DFT results

Mn2GeSi4O12 (P1) by r²SCAN+U+rVV10 -> incompressibility 80 GPa
tetragonal Al2Ni3Ge (P4/mmm) by r²SCAN -> incompressibility 170 GPa
tetragonal Ti2BaAs2O (P4/mmm) by r²SCAN -> incompressibility 80 GPa
tetragonal ZrThSb (P4/nmm) by r²SCAN -> incompressibility 100 GPa
hexagonal Nb3YSe6 (P6_322) by r²SCAN -> incompressibility 75 GPa
cubic Fe2HgO4 (Fd-3m) by r²SCAN+rVV10 -> incompressibility 169 GPa
orthorhombic La3As2S (Immm) by r²SCAN -> incompressibility 74 GPa
orthorhombic Cu4Y3Si4 (Immm) by r²SCAN -> incompressibility 114 GPa